Calculated properties

When Rb₂LiIrF₆ (No. 225) is calculated with r²SCAN, the Rb 4p electron count per atom (filled states) is 6.0, the Rb 4p-band center vs. VBM (occupied states) is -9.60 eV, the Ir 5d electron count per atom (filled states) is 7.0, the Ir 5d-band center vs. VBM (occupied states) is -1.84 eV, the F 2p electron count per atom (filled states) is 5.7 and the F 2p-band center vs. VBM (occupied states) is -4.71 eV.